Computed values

(Ba, W)-codoped t-Hf$_{0.5}$Zr$_{0.5}$O$_{2}$ (P42/nmc) with dopants on 6.25% and 6.25% of cation sites, respectively, unstressed, disorder represented by a single Hf$_{14}$Zr$_{14}$Ba$_{2}$W$_{2}$O$_{64}$ quasirandom cell
functional: DFT (PBEsol)
remark: not checked against measurements; the tetragonal cell is distorted, and is tetragonal only on average
smallest pseudocubic lattice constant: 5.126 Å
intermediate pseudocubic lattice constant: 5.149 Å
longest pseudocubic lattice constant: 5.202 Å

a-InZnO (In:Zn = 2:1), O atom (bonded to 4 In; 2.80 Å from the defect) at an O vacancy holding one H (charge +1; as H on metal; the missing O was bonded to 3 In; nearest metals In at 1.7 Å, In at 2.0 Å, In at 3.3 Å, Zn at 3.5 Å and In at 3.6 Å)
functional: LAK on r2SCAN geometries
remark: such values missed their lab check; a learned potential made the glass; includes a lasting rearrangement of the glass
¹⁷O C_Q: 2.15 MHz

zircon (ZrSiO$_{4}$), complex formed by an interstitial H atom and Si-site Al, charge 0, atom: O with 1 H at 0.99 Å, 1 Al at 1.80 Å and 2 Zr at 2.23 to 2.42 Å, 1.0 Å from the defect
functional: HSE06 ΔSCF on r2SCAN geometries
remark: such values missed their lab check
O 1s XPS chemical shift relative to the defect-free host: 1.77 eV

adsorbed AlH(CH$_{3}$)$_{2}$ splitting into adsorbed AlH(CH$_{3}$) and adsorbed CH$_{3}$ on the Al-terminated (110) facet of Al$_{3}$Ta, precovered with 8.6 CH$_{3}$O nm⁻², in-plane cell area 1.4 nm²
functional: harmonic transition-state theory on optB88-vdW//rev-vdW-DF2
remark: the same calculation in rev-vdW-DF2 missed its lab check on clean surfaces' barriers; the surface itself rearranges; the layer rearranges into a lower form than its reference; an adsorbed state may be short-lived; the layer rearranges into a higher form than its reference, and a lower one may exist; the layer has a lower arrangement that the search missed; only an estimate, as no saddle converged
log10(k$_{rev}$/s⁻¹) at 300 °C, per site at unit coverages: 2.1

Ru2Al3 (I4/mmm), randomly placed Ru atoms on Al sites, 3.0 per 100 lattice sites, or 5% of the Al sites, begun with parallel moments
functional: DFT (PBEsol)
remark: relaxed without spin
typical Ru–Ru NN distance: 2.99 Å
typical distance d(Ru–Al) to the closest Al atom: 2.51 Å
typical Al–Al NN distance: 2.70 Å

monoclinic hafnium dioxide, complex formed by Hf-site Sn and Hf-site Nb, charge -2, spin 1/2, about C1 symmetry, nucleus: Hf with 7 O at 2.05 to 2.23 Å, 3.39 Å from the atom with the most spin
functional: HSE06 hybrid DFT
spin density integrated over the atom's Voronoi cell: 0.005 electrons
d-projected spin magnetization within the atom's PAW sphere: 0.005 electrons

Mo(110) with half a monolayer of O adsorbed at three-fold hollows in a (2×1) pattern, Co atom (in C12H10Co2O6; bonded to 4 C and Co, and to 2 Mo of the surface) of reacted dicobalt hexacarbonyl tert-butylacetylene (rearranged), surface concentration Γ = 0.55 nm⁻²
functional: PBEsol ΔSCF on r2SCAN+rVV10 geometries
remark: not checked against measurements; other products may be lower; less sure for a transition metal in a compound
core-level Co 2p3/2 binding-energy shift (relative to Co bonded to 5 C and Co in gaseous CCTBA, after adding the adsorbate-free surface's work function): -1.87 eV

gaseous WCl3(OH), name: trichloro(hydroxo)tungsten
functional: G0W0@ωB97X-D3(BJ)//ωB97X-D3(BJ)
remark: not checked against measurements
binding energy of occupied level 13 counted down from the HOMO, degenerate levels counted once: 14.3 eV
binding energy of occupied level 14 counted down from the HOMO, degenerate levels counted once: 14.3 eV
binding energy of occupied level 15 counted down from the HOMO, degenerate levels counted once: 14.5 eV
binding energy of occupied level 16 counted down from the HOMO, degenerate levels counted once: 18.2 eV
binding energy of occupied level 17 counted down from the HOMO, degenerate levels counted once: 24.9 eV
binding energy of occupied level 18 counted down from the HOMO, degenerate levels counted once: 25.2 eV

HZO (HfZrO$_{4}$) (Pc), complex formed by a Zr vacancy and an O vacancy, O site, 2 Hf + 2 Zr neighbours at a mean 2.19 Å, net moment 0 μB at charge +2 and 1 μB at charge +1, metastable form at charge +1
functional: r2SCAN meta-GGA
remark: a lower electronic state was found; one vibration describes it poorly; from an extrapolated curve; such values missed their lab check
Huang–Rhys S of the final charge state +1 after a vertical transition at the geometry of charge state +2: 120

interstitial O near the interface of HfO2/SiO2 on Si(110), 3.5 Å into the amorphous HfO2 from interface 3, the second interface of SiO2 with HfO2, bonded to 1 Hf + 1 Si at charge 0, bonded to 2 Hf + 1 Si at charge -2
functional: HISS
remark: one site in one model; the defect moves or rebonds away from this site; its depth differs with its charge; the same calculation in HSE06 missed its lab check
(0/-2) charge transition level above the Si VBM: 0.18 eV

ruthenium metal (Ru) (P6$_{3}$/mmc), ordered substitutional alloy with Mo occupying 1/16 of the Ru sites, P-6m2 Ru$_{15}$Mo cell, zero net charge, [0001] tensile loading, transverse and shear stresses relaxed
functional: r2SCAN meta-GGA
relative change in volume ΔV/V$_{0}$ under 11% tensile strain: 6.9 %
relative change in volume ΔV/V$_{0}$ under 11.4% tensile strain: 7.0 %
relative change in volume ΔV/V$_{0}$ under 11.8% tensile strain: 7.2 %
relative change in volume ΔV/V$_{0}$ under 12.5% tensile strain: 7.5 %

gallium(III) nitride (GaN), complex formed by Ga-site Zn and Ga-site Ca, charge -1, spin 1/2, about Cs symmetry, nucleus: N with 2 Ga at 1.92 Å, 1 Zn at 2.03 Å and 1 Ca at 2.23 Å, with the most spin
functional: r2SCAN on HSE06 geometries
¹⁴N quadrupole coupling constant e²qQ/h: 3.40 MHz
spin density integrated over the atom's Voronoi cell: 0.680 electrons

a-GaZnO (Ga:Zn = 2:1), O atom (of a hydroxyl; neighbours Ga at 1.92 Å (which has 4 O), Ga at 1.94 Å (5 O); H at 0.990 Å; 0.99 Å from the defect) at interstitial H (charge +1; as a hydroxyl; nearest metals Ga at 2.4 Å, Ga at 2.4 Å, Ga at 2.6 Å, Ga at 2.9 Å and Ga at 2.9 Å)
functional: r2SCAN with a full core hole
remark: such values missed their lab check; a learned potential made the glass; includes a lasting rearrangement of the glass
ΔE$_{onset}$ (O K-edge XAS, relative to the same atom without the defect): 1.76 eV
defect-induced shift of the same atom's O K-edge absorption centroid: 0.94 eV

Re 2-mer on monolayer hexagonal BN, most stable structure located, not reacted with the substrate
functional: rev-vdW-DF2
remark: the same calculation in r2SCAN+rVV10 missed its lab check
E$_{b}$ = [n E$_{adatom}$/slab − E$_{cluster}$/slab − (n − 1) E$_{slab}$]/n: 2.26 eV
energy required to detach a single atom from the cluster onto the bare surface as an isolated adatom: 4.51 eV
energy per atom relative to the bulk metal: 5.63 eV
mean adsorption energy per atom relative to free atoms (positive = exothermic): 2.45 eV

clean Ge(100)-p(2×2) surface with asymmetric dimers, surface Ge atom (bonded to 2 Ge, and to N of the adsorbate; 0.2 Å above the adsorbate-free surface's top heavy atom) beside reacted NH (inserted into a surface Ge-Ge bond), surface concentration Γ = 0.78 nm⁻²
functional: HSE06 ΔSCF on r2SCAN+rVV10 geometries
remark: a 3p hole stands in for the 3d one; other products may be lower
BE(Ge 3d5/2) relative to E$_{vac}$ of the surface prior to adsorption (single-line experimental calibration): 33.70 eV
binding energy offset of the germanium 3d5/2 photoemission peak from the substrate's own peak: -0.12 eV

bilayer of GaSe-type GaInTe2 (Te-Ga-In-Te from the bottom) sliding from AbbA BccB to AbbA CaaC stacking, stacking written from the bottom layer up, anion sites capitalized
functional: rev-vdW-DF2
remark: not checked against measurements; sensitive to the choice of valence shells
interlayer binding energy (in AbbA BccB stacking): 15.89 meV/Å²
sliding barrier (out of AbbA BccB stacking): 25.16 meV per unit cell
sliding barrier per area (out of AbbA BccB stacking): 1.643 meV/Å²
sliding barrier (out of AbbA CaaC stacking): 19.56 meV per unit cell
peak interlayer shear stress (out of AbbA BccB stacking): 334 MPa